DFT results

| compound | symmetry | system | method | result |
|---|---|---|---|---|
| Nb2CO2 | - | sheet, +2% biaxial strain in its plane | DFT (PBE) | density of states within about 0.2 eV of the Fermi level 0.205 states/eV per atom; energy relative to the unstrained cell 15.19 meV/atom; mean in-plane stress, positive in tension 6.900 N/m |
| ZrW2 | Fd-3m | - | MACE-MPA-0 (machine-learned potential) | lowest optical phonon at the zone centre (negative if imaginary) 95.35 cm⁻¹ |
| ordered Sc0.5In0.5N | #123 | - | LAK | energy of formation -0.98 eV per atom |
| SnCrO3 | #11 | - | PBE+U | lattice constant a 5.398 Å; lattice constant b 7.692 Å; lattice constant c 5.590 Å; β of the conventional cell 90.00 ° |